Simulation summary

We ran DFT-r2SCAN on interstitial H next to interstitial O in diamond cubic Si in Fd-3m (charge +1, Cs symmetry, local vibrational mode: the highest of 4, an asymmetric Si-H-Si stretch) and found that its fraction of the mode's kinetic energy localized on the defect's H atom is 0.98 and its angle between ⟨111⟩ and the displacement of the defect H atom is 3 degrees. We ran DFT-r2SCAN on a Fe_Ga-Si_Ga pair in wurtzite gallium(III) nitride in #186 (charge +1, C1 symmetry, local vibrational mode: the 4th highest of 7, mainly a stretch of N-Si) (remark: may lie within the host's longitudinal optical band) and found that its mode kinetic energy fraction on N at 1.79 Å from the defect's Si is 0.58 and its fraction of the mode's kinetic energy localized on the defect's Si atom is 0.16. When a C_O-N_O pair in quartz (silicon dioxide) in #154 (charge 0, C1 symmetry, local vibrational mode: the 2nd highest of 2, shared by the defect's C and N, in a phonon gap) is calculated with DFT-r2SCAN, the mode KE fraction on one Si (1.86 Å from defect C) is 0.03 and the angle between the c axis and the displacement of the defect C atom is 55 degrees. When interstitial C next to interstitial H in 4H-SiC in P63mc (4H polytype, charge -1, C1 symmetry, local vibrational mode: the 5th highest of 7 found about its light atoms, mainly a stretch of Si-C) is calculated with DFT-r2SCAN (remark: further local modes may be missing), the fractional contribution to the mode kinetic energy from one C neighbor 1.46 Å from the defect's C is 0.38, the fraction of the mode's kinetic energy localized on the defect's C atom is 0.20, the fraction of the mode's kinetic energy localized on the defect's H atom is 0.16, the mode KE fraction on one Si (1.73 Å from defect C) is 0.05, the mode KE fraction on one nearby Si is 0.03 and the angle between the c axis and the displacement of the defect C atom is 82 degrees. When C on Si's site next to O on N's site in beta-Si3N4 in P63/m (charge +1, Cs symmetry, local vibrational mode: the 2nd highest of 3) is calculated with DFT-r2SCAN, the fraction of the mode's kinetic energy localized on the defect's C atom is 0.60, the KE(N)/KE(mode) for N at 1.41 Å from defect C (higher ratio of 2 such atoms) is 0.10, the fraction of the mode's kinetic energy on an N atom 1.41 Å from the defect's C (smaller fraction of 2 such atoms) is 0.10, the mode kinetic energy fraction on N at 1.38 Å from the defect's C is 0.04 and the angle between the c axis and the displacement of the defect C atom is 1 degrees. We ran DFT-r2SCAN on a Sr_Hf-Hᵢ pair in baddeleyite-type hafnia (charge -1, C1 symmetry, local vibrational mode: the 2nd highest of 2, a bend or wag of H across its bond to O) and found that its fraction of the mode's kinetic energy localized on the defect's H atom is 0.85 and its mode kinetic energy fraction on O at 0.97 Å from the defect's H is 0.07. We ran DFT-r2SCAN on C on O's site next to C on O's site in α-Al2O3 in R-3c (charge +2, C1 symmetry, local vibrational mode: the only one, mainly a stretch of C-C) and found that its mode kinetic energy fraction on the second of the defect's two C atoms is 0.50, its KE(C)/KE(mode) for one of the defect's two C atoms is 0.50 and its angle of the mode eigenvector to the crystallographic c axis at the second of the defect's two carbon atoms is 36 degrees.